Computed values

When the (110) facet of FeCoNi in P4/mmm, No. 123 (film thickness 5.2 Å) is calculated with DFT (PBEsol), the DOS within ~0.2 eV of EF is 1.206 states/eV per atom, the spin polarization near the Fermi level is -69.09 % and the largest on-site spin moment is 2.891 μ_B.
We ran DFT (PBEsol) on the (010) facet of germanium dioxide in Cc, No. 9 (film thickness 13.4 Å) (remark: doubtful: the cells may differ in a second way, such as a distortion that only some of them made, so their differences needn't come from the stated change) and found that its ionization energy is 7.48 eV.
When neutral Pb on the Se site (PbSe) (site 6 of 6) in MgPb3Sn2Se6 in P3m1, No. 156 (36-atom supercell) is calculated with hybrid DFT (HSE06) (remark: doubtful: the moment doesn't fit the electron count, so bands are partly filled on this k-mesh), the calculated energy gap between occupied and unoccupied states is 0.000 eV, the net μ_spin per cell is 1.5 μ_B and the largest on-site spin moment is 0.286 μ_B.
We ran DFT (PBEsol) on a neutral Sr vacancy in Li2SrAsH in Cmcm (40-atom cell) (remark: doubtful) and found that its net μ_spin per cell is 0.221 μ_B and its largest on-site spin moment is 0.053 μ_B.
When neutral Pt on the Ge site (PtGe) in Pt4GeSi in P4/mmm, No. 123 (24-atom supercell) is calculated with DFT (PBEsol), the DOS within ~0.4 eV of EF is 0.387 states/eV per atom.
When the (100) facet of ScHf2Zn9 in C2/m, No. 12 (film thickness 12.5 Å) is calculated with DFT (PBEsol), the DOS within ~0.2 eV of EF is 0.654 states/eV per atom.
When Sn-site In (InSn) (site 2 of 4) in TaSn4S6Se4 in P3m1, No. 156 (1 in every 12 substituted) is calculated with rev-vdW-DF2, the DOS within ~0.4 eV of EF is 0.396 states/eV per atom.
When a sheet of Ag2CdP2S6 in C2/c (1 layer) is calculated with HSE06+D3, the cleavage energy Ecl is 0.26 J/m².
When a neutral missing Ti atom (VTi) in MgTiCu4 in F-43m, No. 216 (24-atom supercell) is calculated with DFT (r2SCAN), the avg. 1NN radial relaxation around the defect (+ outward, − inward) is 0.009 Å and the largest host-atom relaxation distance is 0.234 Å.
When Fe7Co in Fmmm, No. 69 is calculated with EAM (force field), the min. optical phonon freq. at Γ (imag. as negative) is 101.2 cm^-1.
We ran DFT (PBEsol) on V3Cr5 in P4/mmm, No. 123 and found that its DOS within ~0.4 eV of EF is 0.705 states/eV per atom.
We ran DFT (r2SCAN) on a neutral Sc interstitial (Sc_i) in ScNiSi3 in Cmmm, No. 65 (50-atom cell, μi = μi(pure element)) and found that its energy of formation is 1.21 eV.